Computed values

PBEsol run on ordered Cd₀.₇₅Hg₀.₂₅S (Amm2) finished: me* = 0.07 m_e
vdW-DF2 run on ilmenite zinc metastannate, under 10 GPa finished: me* = 0.18 m_e